Simulation summary

* LaAt3 (Cmcm): HSE06+D3(BJ) (remark: doubtful: it includes the strain energy of another functional's geometry) ΔH_f -1.80 eV/atom
* ZrPd₂Cu (Pmmn), Hf-for-Zr substitution (Hf_Zr), substitution level 1/8: hybrid DFT (HSE06) near-Fermi-level density of states (DOS, window half-width ≈ 0.4 eV) 0.332 states/eV per atom
* Zr₂CuAs₄ (P4̄m2), neutral As vacancy (V_As) (site 2 of 3), supercell size: 28 atoms, reference: pure elements: PET-OMat-S (machine-learned potential) E_form 0.31 eV
* TiMoSeTe₃ (C2/m): r2SCAN+rVV10 volume 24.8 Å³ per atom
* Hf₂Ge (I4/mcm), Sb-for-Ge substitution (Sb_Ge), substitution level 1/8: SG4 substitution energy 0.88 eV
* YGaO₃ (C2/c), N-for-O substitution (N_O) (site 1 of 3), substitution level 1/24: DFT (r2SCAN) calculated energy gap between occupied and unoccupied states 1.442 eV
* BaCaCuBiO₅ (P4mm), neutral antisite Ca on the Ba sublattice (Ca_Ba), 36-atom simulation cell: SCAN+rVV10 near-Fermi-level density of states (DOS, window half-width ≈ 0.4 eV) 0.211 states/eV per atom, net spin magnetic moment per cell 0.008 μB, maximum spin magnetic moment on a single atom 0.003 μB
* Al₄Zr₂C₅ (R3̄m), B-for-C substitution (B_C) (next to 5 Al), substitution level 1/15: AM05 (remark: doubtful: it includes the strain energy of another functional's geometry) substitution energy 2.13 eV
* Ca₂ScPd₄Ge₃ (P4̄m2), neutral antisite Ge on the Pd sublattice (Ge_Pd) (site 1 of 3), 30-atom simulation cell: DFT (PBEsol) near-Fermi-level density of states (DOS, window half-width ≈ 0.4 eV) 0.535 states/eV per atom
* Mg₃Cd₃Zn₂Se₈ (P4̄), neutral Cd vacancy (V_Cd) (site 2 of 2), 32-atom simulation cell: mBEEF net spin magnetic moment per cell 2 μB, maximum spin magnetic moment on a single atom 0.296 μB
* KTiS₂ (R3m), neutral S vacancy (V_S) (site 2 of 2), 28-atom simulation cell: hybrid DFT (HSE06) near-Fermi-level density of states (DOS, window half-width ≈ 0.4 eV) 0.303 states/eV per atom
* Ta4Pt (P-1): SOGGA calculated E_g 0.00 eV